DFT results

We ran r2SCAN+U, from the elastic constants on CuPd$_{3}$O$_{4}$ (Pmna, No. 53) and found that its longitudinal sound speed of a polycrystal is 5.48 km/s, its shear sound speed of a polycrystal is 2.30 km/s and its Debye temperature from the elastic constants is 323 K. When RaPbF$_{6}$ (R-3, No. 148) is calculated with r2SCAN, from the elastic constants, the longitudinal sound speed of a polycrystal is 3.09 km/s, the shear sound speed of a polycrystal is 1.76 km/s and the Debye temperature from the elastic constants is 227 K. When YWB$_{4}$ (Pbam, No. 55) is calculated with r2SCAN, from the elastic constants, the longitudinal sound speed of a polycrystal is 7.81 km/s, the shear sound speed of a polycrystal is 4.99 km/s and the Debye temperature from the elastic constants is 743 K. When MgCo$_{2}$O$_{4}$ (Fd-3m, No. 227) is calculated with r2SCAN, from the elastic constants, the longitudinal sound speed of a polycrystal is 7.94 km/s, the shear sound speed of a polycrystal is 4.01 km/s and the Debye temperature from the elastic constants is 627 K.